Calculated properties

Task: estimate the r2SCAN+SOC result for W<sub>2</sub>MoSi [No. 40] (on the lattice of V2MoSi).
Answer: N(E) within ~0.2 eV of E<sub>F</sub> 0.377 states/eV per atom

Task: estimate the r²SCAN result for V<sub>2</sub>MoFe [No. 225] (on the lattice of V2CrFe).
Answer: N(E) within ~0.2 eV of E<sub>F</sub> 0.368 states/eV per atom and largest single-site spin moment (m<sub>max</sub>) 0.000 Bohr magnetons

Task: estimate the SCAN+rVV10 result for Ge<sub>4</sub>Si [No. 139].
Answer: N(E) within ~0.2 eV of E<sub>F</sub> 0.370 states/eV per atom

Task: estimate the optB88-vdW result for Ag<sub>2</sub>InSnSb<sub>2</sub> [No. 160].
Answer: N(E) within ~0.2 eV of E<sub>F</sub> 0.427 states/eV per atom

Task: estimate the HLE17 result for CaAs2 [C2/m].
Answer: N(E) within ~0.2 eV of E<sub>F</sub> 0.237 states/eV per atom

Task: estimate the DFT-LDA result for ScZrP<sub>2</sub> [No. 166].
Answer: N(E) within ~0.2 eV of E<sub>F</sub> 0.395 states/eV per atom and Fermi velocity averaged over the Fermi surface 6.099 10⁵ m/s

Q: What does r²SCAN give for Al<sub>5</sub>N<sub>2</sub>As<sub>3</sub> [No. 44] (on the lattice of Ga5N2As3)?
A: The N(E) within ~0.2 eV of E<sub>F</sub> is 0.036 states/eV per atom.

Task: estimate the AM05 result for Fe<sub>7</sub>Ni [No. 166].
Answer: N(E) within ~0.2 eV of E<sub>F</sub> 0.978 states/eV per atom, spin polarization near the Fermi level -43.42 % and largest single-site spin moment (m<sub>max</sub>) 2.646 Bohr magnetons

Task: estimate the GGA-PBEsol result for BaPtZn [No. 194] (remark: doubtful).
Answer: N(E) within ~0.2 eV of E<sub>F</sub> 0.502 states/eV per atom

Task: estimate the GGA-PBEsol result for Co<sub>2</sub>NiAl<sub>3</sub> [No. 12] (-4.5% biaxial strain in the (001) plane).
Answer: N(E) within ~0.2 eV of E<sub>F</sub> 0.462 states/eV per atom, E<sub>strained</sub> − E<sub>unstrained</sub> 44.64 meV atom⁻¹ and average in-plane stress (σ<sub>xx</sub> + σ<sub>yy</sub>)/2 (tensile > 0) -13.90 GPa

Q: What does GGA-PBEsol give for SbGa<sub>3</sub>P<sub>3</sub>As [No. 160]?
A: The N(E) within ~0.2 eV of E<sub>F</sub> is 0.336 states/eV per atom.

Task: estimate the GGA-PBEsol result for WRh<sub>2</sub>Al<sub>3</sub> [No. 123].
Answer: N(E) within ~0.2 eV of E<sub>F</sub> 0.632 states/eV per atom, G<sub>Hill</sub> 74.71 GPa, VRH-averaged elastic modulus E 200.2 GPa, second-order elastic constant C<sub>11</sub> 272.0 GPa, second-order elastic constant C<sub>12</sub> 205.2 GPa and second-order elastic constant C<sub>13</sub> 168.0 GPa

Task: estimate the PBEsol+U result for Gd<sub>3</sub>AlC [No. 221].
Answer: N(E) within ~0.2 eV of E<sub>F</sub> 0.617 states/eV per atom, spin polarization near the Fermi level -27.10 % and largest single-site spin moment (m<sub>max</sub>) 6.916 Bohr magnetons

Task: estimate the GGA-PBEsol result for AgZr<sub>6</sub>Al [No. 123].
Answer: N(E) within ~0.2 eV of E<sub>F</sub> 0.941 states/eV per atom, G<sub>Hill</sub> 42.92 GPa, VRH-averaged elastic modulus E 113.5 GPa, second-order elastic constant C<sub>11</sub> 149.8 GPa, second-order elastic constant C<sub>12</sub> 83.32 GPa and second-order elastic constant C<sub>13</sub> 87.14 GPa

Task: estimate the GGA-PBEsol result for ScIrRhGa [No. 216].
Answer: N(E) within ~0.2 eV of E<sub>F</sub> 0.157 states/eV per atom, Fermi velocity averaged over the Fermi surface 4.641 10⁵ m/s, G<sub>Hill</sub> 83.05 GPa, VRH-averaged elastic modulus E 218.7 GPa, second-order elastic constant C<sub>11</sub> 280.3 GPa and second-order elastic constant C<sub>12</sub> 157.8 GPa

Q: What does BLYP give for TiVCo<sub>2</sub>Sb<sub>2</sub> [No. 115]?
A: The N(E) within ~0.2 eV of E<sub>F</sub> is 0.685 states/eV per atom, the spin polarization near the Fermi level is 93.43 % and the largest single-site spin moment (m<sub>max</sub>) is 1.273 Bohr magnetons.

Task: estimate the TM result for Mo<sub>3</sub>RhPt<sub>2</sub> [No. 123] (on the lattice of Ta3RhPt2).
Answer: N(E) within ~0.2 eV of E<sub>F</sub> 0.912 states/eV per atom

Q: What does OFR2 give for Ir<sub>2</sub>CuAl [No. 225]?
A: The N(E) within ~0.2 eV of E<sub>F</sub> is 0.940 states/eV per atom and the Fermi velocity averaged over the Fermi surface is 3.893 10⁵ m/s.

Q: What does WC give for Y<sub>4</sub>Sc [No. 87] (on the lattice of La4Sc)?
A: The N(E) within ~0.2 eV of E<sub>F</sub> is 1.999 states/eV per atom.

Task: estimate the r2SCAN+SOC result for IrRu<sub>3</sub> [No. 47].
Answer: N(E) within ~0.2 eV of E<sub>F</sub> 0.927 states/eV per atom and Fermi velocity averaged over the Fermi surface 5.652 10⁵ m/s

Task: estimate the GGA-PBEsol result for hexagonal TaMoRu3Ag3 [P-6m2, no. 187].
Answer: N(E) within ~0.2 eV of E<sub>F</sub> 0.815 states/eV per atom, G<sub>Hill</sub> 86.98 GPa, VRH-averaged elastic modulus E 232.6 GPa, second-order elastic constant C<sub>11</sub> 357.3 GPa, second-order elastic constant C<sub>12</sub> 191.6 GPa and second-order elastic constant C<sub>13</sub> 161.7 GPa

Task: estimate the GGA-PBEsol result for V<sub>2</sub>GaC [No. 194] (+1.2% uniaxial strain along [11-20]).
Answer: N(E) within ~0.2 eV of E<sub>F</sub> 0.560 states/eV per atom, E<sub>strained</sub> − E<sub>unstrained</sub> 1.532 meV atom⁻¹ and uniaxial tensile stress (negative in compression) 3.584 GPa

Q: What does r²SCAN give for YNi<sub>3</sub>Cu<sub>2</sub> [No. 191] (-0.75% biaxial strain in the (0001) plane)?
A: The N(E) within ~0.2 eV of E<sub>F</sub> is 0.642 states/eV per atom, the E<sub>strained</sub> − E<sub>unstrained</sub> is 1.317 meV atom⁻¹ and the average in-plane stress (σ<sub>xx</sub> + σ<sub>yy</sub>)/2 (tensile > 0) is -2.156 GPa.

Q: What does DFT-LDA give for CoSi2 [I4/mcm] (at 3 GPa)?
A: The N(E) within ~0.2 eV of E<sub>F</sub> is 0.336 states/eV per atom.